Crystal, Case, Functional, Remark, Molecular adsorption energy (negative if bound) [eV]
amorphous SiO2 with 4.1 OH per nm², "tetrakis(dimethylamido)hafnium adsorbed on a full inhibitor layer of acetic acid (bound by AcOH + OH* → C2H3O2* + H2O; 3.4 per nm²), less one molecule per cell,, 1.45 nm² cell", r2SCAN+rVV10, not checked against measurements; one patch of a glass that a learned potential made; the slab has a lower form, -1.01
pristine Ru(0001), "tricarbonyl(2,3-dimethylbutadiene)ruthenium adsorbed, 1.01 nm² cell", RPBE//r2SCAN+rVV10, not checked against measurements, -0.90
bare W(110), "HfI4 adsorbed on a full inhibitor layer of butylphosphonic acid (bound by BuPO3H2 → PC4H10O3* + ½ H2; 5.4 per nm²), 1.48 nm² cell", optB88-vdW//r2SCAN+rVV10, not checked against measurements, -0.79
"TiN (100), bare", "bis(ethylcyclopentadienyl)ruthenium adsorbed on a full inhibitor layer of acetylacetone (enol) (bound by Hacac → C5H7O2* + ½ H2; 3.4 per nm²), less one molecule per cell,, 1.78 nm² cell", r2SCAN+rVV10, not checked against measurements; its electronic state is in doubt, -0.63
a-Si₃N₄ slab terminated by NH₂ (4.3 nm⁻²) and NH (4.3 nm⁻²), "(cyclopentadienyl)tris(dimethylamido)hafnium adsorbed on a full inhibitor layer of pivalic acid (bound by tBuCOOH + NH2* → C5H9O2* + NH3; 3.4 per nm²), 1.16 nm² cell", r2SCAN+rVV10, not checked against measurements; one patch of a glass that a learned potential made; the slab has a lower form, -0.75
amorphous Al2O3 with 7.2 OH per nm², "tricarbonyl(trimethylenemethane)ruthenium adsorbed on a full inhibitor layer of bis(dimethylamino)dimethylsilane (bound by SiMe2(NMe2)2 + H* → SiC4H12N* + C2H7N; 1.8 per nm²), less one molecule per cell,, 1.11 nm² cell", optB88-vdW//r2SCAN+rVV10, not checked against measurements; one patch of a glass that a learned potential made; the slab has a lower form, -0.97
bare Mo(110), "butylamine adsorbed, 1.12 nm² cell", r2SCAN+rVV10, -, -1.66